PBEsol ΔSCF on r2SCAN+rVV10 geometries gives a C atom (in CH3; bonded to 3 H, and to 2 Ru of the surface) of reacted SiHMe3 (split into C2H6Si (on Ru), H (on Ru) and CH3 (on Ru)) on bare RuAl (110) substrate (surface coverage 1.00 nm⁻²) (remark: its lab check passed, but had no case like this; other products may be lower) a core-level C 1s binding energy (from the Fermi level, calibrated to one measured line) of 283.90 eV.
HSE06 ΔSCF on r2SCAN+rVV10 geometries gives a C atom (in C3H7Cl2Si; bonded to 2 H, C and Si) of reacted Si(nPr)Cl3 (split into C3H7Cl2Si (on O) and Cl (on Hf)) on amorphous HfO2 with 6.7 OH per nm² (coverage 0.84 per nm²) (remark: its lab check passed, but had no case like this; one small patch, and a learned potential made the glass; other products may be lower) a core-level C 1s binding energy (from the vacuum level of the adsorbate-free surface, calibrated to one measured line) of 288.99 eV.
r2SCAN ΔSCF on r2SCAN+rVV10 geometries gives a C atom (bonded to 3 H and Al; one of 2 alike) of intact adsorbed AlMe2Cl on (0001) face of low quartz (α-SiO2), terminated by geminal silanols at 9.7 per nm² (surface coverage 0.70 nm⁻²) (remark: its lab check passed, but had no case like this) a core-level C 1s binding energy (from the vacuum level of the adsorbate-free surface, calibrated to one measured line) of 288.53 eV.
HSE06 ΔSCF on r2SCAN+rVV10 geometries gives a C atom (in CH3; bonded to 3 H, and to N of the surface) of reacted CH2 (turned into CH3 (with H from the slab, on N)) on β-Si3N4(0001) termination carrying 6.0 NH2 + 6.0 NH per nm² (surface coverage 0.67 nm⁻²) (remark: its lab check passed, but had no case like this; other products may be lower) a core-level C 1s binding energy (from the vacuum level of the adsorbate-free surface, calibrated to one measured line) of 289.86 eV.
PBEsol ΔSCF on r2SCAN+rVV10 geometries gives a C atom (in CHO2; bonded to H and 2 O) of reacted HCOOH (split into CHO2 (on Mo) and H (on O)) on 0.5 ML O(3-fold hollow)/Mo(110)-(2×1) (surface coverage 0.89 nm⁻²) (remark: other products may be lower) a core-level C 1s binding energy (from the Fermi level, calibrated to one measured line) of 286.91 eV.
HSE06 ΔSCF on r2SCAN+rVV10 geometries predicts that a C atom (bonded to 2 H, N and C) of gaseous 2-dimethylaminoethanol (Hdmae) (isolated molecule) has a core-level C 1s binding energy (from the vacuum level, calibrated to one measured line) of 291.44 eV and a core-level C 1s binding-energy shift (relative to C bonded to 4 H in gaseous CH4) of 0.60 eV.
PBEsol ΔSCF on r2SCAN+rVV10 geometries predicts that a C atom (in CH3AlCl; bonded to 3 H and Al) of reacted AlMe2Cl (split into CH3AlCl (on Ni and Si) and CH3 (on Si)) on clean NiSi(010) slab (Miller indices referred to the Pnma cell with b shortest) (surface coverage 0.89 nm⁻²) (remark: its lab check passed, but had no case like this; the thin slab distorts; the surface is metastable, as it has a lower form; other products may be lower) has a core-level C 1s binding energy (from the Fermi level, calibrated to one measured line) of 283.46 eV.
r2SCAN ΔSCF on r2SCAN+rVV10 geometries predicts that a C atom (bonded to 3 H and N; one of 2 alike) of gaseous 1,3-dimethylimidazol-2-ylidene (IMe) (isolated molecule) has a core-level C 1s binding energy (from the vacuum level, calibrated to one measured line) of 291.75 eV, a core-level C 1s binding-energy shift (relative to C bonded to 4 H in gaseous CH4) of 0.91 eV, an initial-state part of the C 1s shift (relative to C bonded to 4 H in gaseous CH4) of 1.44 eV and a final-state (screening) part of the C 1s shift (relative to C bonded to 4 H in gaseous CH4) of -0.53 eV.
RPBE ΔSCF on r2SCAN+rVV10 geometries predicts that a C atom (in C9H9O3Ru; bonded to O and Ru, and to 3 Ru of the surface; one of 2 alike) of the adsorbed product of the step Ru(dmbd)(CO)3 → C9H9O3Ru* + H* (Ru(dmbd)(CO)3 dissociates at a C-H bond of one of the diene's methyls; dmbd = 2,3-dimethylbutadiene) on Ru(0001) with a quarter monolayer of atomic oxygen adsorbed at hcp hollows in a (2×2) arrangement (surface coverage 0.99 nm⁻²) (remark: its lab check passed, but had no case like this; the product may have lower forms) has a core-level C 1s binding energy (from the Fermi level, calibrated to one measured line) of 285.49 eV.
HSE06 ΔSCF on r2SCAN+rVV10 geometries gives a C atom (bonded to N and 3 C) of gaseous (tert-butylimido)tris(dimethylamido)tantalum (Ta(NtBu)(NMe2)3) (gas phase, single molecule) (remark: its lab check passed, but lacked some of these elements) a core-level C 1s binding energy (from the vacuum level, calibrated to one measured line) of 290.96 eV and a core-level C 1s binding-energy shift (relative to C bonded to 4 H in gaseous CH4) of 0.12 eV.
HSE06 ΔSCF on r2SCAN+rVV10 geometries gives a C atom (in C11H24N3Zr; bonded to 3 H and N; C-N 1.45 Å; one of 2 alike) of reacted ZrCp(NMe2)3 (turned into C11H24N3Zr (with H from the slab, on O)) on dimerized Si(100) (2×1) fully covered by OH/H pairs, one per dimer, with the OH groups in line along one side of the row (surface coverage 0.85 nm⁻²) (remark: its lab check passed, but had no case like this; other products may be lower) a core-level C 1s binding energy (from the vacuum level of the adsorbate-free surface, calibrated to one measured line) of 289.36 eV.
RPBE ΔSCF on r2SCAN+rVV10 geometries gives a C atom (bonded to O and 2 C, and to Ti of the surface) of intact adsorbed acetone on bare TiN (100) substrate (surface coverage 0.86 nm⁻²) (remark: its lab check passed, but had no case like this) a core-level C 1s binding energy (from the Fermi level, calibrated to one measured line) of 284.70 eV.
PBEsol ΔSCF on r2SCAN+rVV10 geometries gives a C atom (bonded to 3 H and N; one of 6 alike) of gaseous (cyclopentadienyl)tris(dimethylamido)titanium (TiCp(NMe2)3) (gas phase, single molecule) a core-level C 1s binding energy (from the vacuum level, calibrated to one measured line) of 290.66 eV and a core-level C 1s binding-energy shift (relative to C bonded to 4 H in gaseous CH4) of -0.18 eV.
HSE06 ΔSCF on r2SCAN+rVV10 geometries predicts that a C atom (bonded to 3 H and Si; one of 3 alike) of gaseous trimethylsilane (SiHMe3) (gas phase, single molecule) has a core-level C 1s binding energy (from the vacuum level, calibrated to one measured line) of 289.94 eV and a core-level C 1s binding-energy shift (relative to C bonded to 4 H in gaseous CH4) of -0.90 eV.
PBEsol ΔSCF on r2SCAN+rVV10 geometries predicts that a C atom (in C2H7OSi; bonded to 3 H and Si; one of 2 alike) of the adsorbed product of the step O-SiMe2(NMe2)* + H2O → O-SiMe2(OH)* + HNMe2 (earlier: SiMe2(NMe2)2 binds at O-H and loses NMe2 as HNMe2) on hydroxyl-covered (0001) face of alpha-Al2O3 bearing 15.3 bridged OH groups per square nanometre (surface coverage 0.73 nm⁻²) (remark: its lab check passed, but had no case like this; the product may have lower forms) has a core-level C 1s binding energy (from the vacuum level of the adsorbate-free surface, calibrated to one measured line) of 288.48 eV.
r2SCAN ΔSCF on r2SCAN+rVV10 geometries predicts that a C atom (bonded to 3 H and C; C-C 1.52 Å) of gaseous (2,4-dimethylpentadienyl)(ethylcyclopentadienyl)ruthenium (Ru(EtCp)(dmpd)) (isolated molecule) (remark: its lab check passed, but lacked some of these elements) has a core-level C 1s binding energy (from the vacuum level, calibrated to one measured line) of 290.23 eV, a core-level C 1s binding-energy shift (relative to C bonded to 4 H in gaseous CH4) of -0.61 eV, an initial-state part of the C 1s shift (relative to C bonded to 4 H in gaseous CH4) of 0.20 eV and a final-state (screening) part of the C 1s shift (relative to C bonded to 4 H in gaseous CH4) of -0.81 eV.
PBEsol ΔSCF on r2SCAN+rVV10 geometries predicts that a C atom (bonded to H and 2 C, and to Ta of the surface; C-C 1.40 to 1.43 Å, C-surface Ta 2.74 Å) of intact adsorbed aniline on distorted cubic TaN(100) without adsorbates (surface coverage 0.65 nm⁻²) (remark: its lab check passed, but had no case like this; the thin slab distorts; the surface is metastable, as it has a lower form; the slab is probably too thin, so it may be 0.4 eV off) has a core-level C 1s binding energy (from the Fermi level, calibrated to one measured line) of 284.64 eV.
RPBE ΔSCF on r2SCAN+rVV10 geometries gives a C atom (bonded to H and 2 C, and to W of the surface; C-C 1.43 to 1.46 Å, C-surface W 2.52 Å; one of 3 alike) of intact adsorbed benzene on bare W(110) (coverage 0.88 per nm²) (remark: its lab check passed, but had no case like this) a core-level C 1s binding energy (from the Fermi level, calibrated to one measured line) of 284.52 eV.
RPBE ΔSCF on r2SCAN+rVV10 geometries gives a C atom (in CH3Zn; bonded to 3 H and Zn) of reacted ZnMe2 (split into CH3Zn (on Rh) and CH3 (on Rh)) on bare Rh(111) (coverage 1.01 per nm²) (remark: its lab check passed, but had no case like this; other products may be lower; a charge-transfer final state, so the main line may lie higher) a core-level C 1s binding energy (from the Fermi level, calibrated to one measured line) of 282.94 eV.
PBEsol ΔSCF on r2SCAN+rVV10 geometries predicts that a C atom (bonded to 3 H and F) of gaseous fluoromethane (CH3F) (gas phase, single molecule) has a core-level C 1s binding energy (from the vacuum level, calibrated to one measured line) of 293.54 eV and a core-level C 1s binding-energy shift (relative to C bonded to 4 H in gaseous CH4) of 2.70 eV.
r2SCAN ΔSCF on r2SCAN+rVV10 geometries predicts that a C atom (bonded to 3 H and C; one of 6 alike) of gaseous triisopropylaluminium (Al(iPr)3) (gas phase, single molecule) (remark: its lab check passed, but lacked some of these elements) has a core-level C 1s binding energy (from the vacuum level, calibrated to one measured line) of 290.18 eV, a core-level C 1s binding-energy shift (relative to C bonded to 4 H in gaseous CH4) of -0.66 eV, an initial-state part of the C 1s shift (relative to C bonded to 4 H in gaseous CH4) of 0.18 eV and a final-state (screening) part of the C 1s shift (relative to C bonded to 4 H in gaseous CH4) of -0.84 eV.
r2SCAN ΔSCF on r2SCAN+rVV10 geometries predicts that a C atom (bonded to 3 H and Ga) of intact adsorbed GaMe on clean Cu(111) (surface coverage 1.14 nm⁻²) (remark: its lab check passed, but had no case like this; the hole is probably overscreened in this small cell) has a core-level C 1s binding energy (from the Fermi level, calibrated to one measured line) of 283.84 eV.
RPBE ΔSCF on r2SCAN+rVV10 geometries predicts that a C atom (bonded to 3 H and Bi; one of 3 alike) of gaseous trimethylbismuth (BiMe3) (gas phase, single molecule) (remark: its lab check passed, but lacked some of these elements) has a core-level C 1s binding energy (from the vacuum level, calibrated to one measured line) of 289.45 eV and a core-level C 1s binding-energy shift (relative to C bonded to 4 H in gaseous CH4) of -1.39 eV.
r2SCAN ΔSCF on r2SCAN+rVV10 geometries gives a C atom (in C5HF6O2, which has no bond to the surface; bonded to H and 2 C) of reacted hexafluoroacetylacetone (enol) (split into C5HF6O2 (with no bond to the surface) and H (on N)) on AlN(0001) with 0.75 ML NH2 and 0.25 ML NH3 together capping every top Al atom (surface coverage 1.00 nm⁻²) (remark: its lab check passed, but had no case like this; the slab has an unscreened polarization field; the slab's own field lowers the top's lines by roughly 0.55 eV against the substrate's; other products may be lower) a core-level C 1s binding energy (from the vacuum level of the adsorbate-free surface, calibrated to one measured line) of 288.12 eV.
r2SCAN ΔSCF on r2SCAN+rVV10 geometries predicts that a C atom (bonded to 2 H and 2 C) of intact adsorbed CpH on pristine CoSi2(111) terminated by a complete Si–Co–Si triple layer (surface coverage 0.91 nm⁻²) (remark: its lab check passed, but had no case like this) has a core-level C 1s binding energy (from the Fermi level, calibrated to one measured line) of 284.28 eV.
PBEsol ΔSCF on r2SCAN+rVV10 geometries predicts that a C atom (bonded to 3 C; one of 2 alike) of gaseous 2,3-dimethyl-1,3-butadiene (dmbd) (gas phase, single molecule) has a core-level C 1s binding energy (from the vacuum level, calibrated to one measured line) of 290.76 eV and a core-level C 1s binding-energy shift (relative to C bonded to 4 H in gaseous CH4) of -0.08 eV.
r2SCAN ΔSCF on r2SCAN+rVV10 geometries predicts that a C atom (bonded to 3 H and S) of intact adsorbed MeSH on bare NiAl(110) (coverage 1.08 per nm²) (remark: its lab check passed, but had no case like this) has a core-level C 1s binding energy (from the Fermi level, calibrated to one measured line) of 285.27 eV.
PBEsol ΔSCF on r2SCAN+rVV10 geometries predicts that a C atom (bonded to 3 H and Al; one of 2 alike) of intact adsorbed AlMe2Cl on bare amorphous InGaZnO4 (coverage 0.86 per nm²) (remark: its lab check passed, but had no case like this; one small patch, and a learned potential made the glass; at best metastable, as a reacted form is lower) has a core-level C 1s binding energy (from the vacuum level of the adsorbate-free surface, calibrated to one measured line) of 289.04 eV.
r2SCAN ΔSCF on r2SCAN+rVV10 geometries predicts that a C atom (in C2H5; bonded to 3 H and C) of reacted ZnEt2 (split into C2H5Zn (on Ge) and C2H5 (on Ge)) on clean Ge(100)-p(2×2) with buckled dimers (surface coverage 0.78 nm⁻²) (remark: its lab check passed, but had no case like this; other products may be lower) has a core-level C 1s binding energy (from the vacuum level of the adsorbate-free surface, calibrated to one measured line) of 289.47 eV.
r2SCAN ΔSCF on r2SCAN+rVV10 geometries predicts that a C atom (bonded to 2 H, C and Al, and to Ir of the surface) of intact adsorbed AlEt3 on clean Ir(111) (surface coverage 0.98 nm⁻²) (remark: its lab check passed, but had no case like this; partly dissociated, with a bond stretched by over 18%) has a core-level C 1s binding energy (from the Fermi level, calibrated to one measured line) of 283.97 eV.
PBEsol ΔSCF on r2SCAN+rVV10 geometries predicts that a C atom (bonded to 3 H and C) of intact adsorbed EtSH on hydroxylated monoclinic ZrO2(-111), with 4.5 bridging OH per nm² (coverage 0.75 per nm²) (remark: its lab check passed, but had no case like this; at best metastable, as a reacted form is lower) has a core-level C 1s binding energy (from the vacuum level of the adsorbate-free surface, calibrated to one measured line) of 290.04 eV.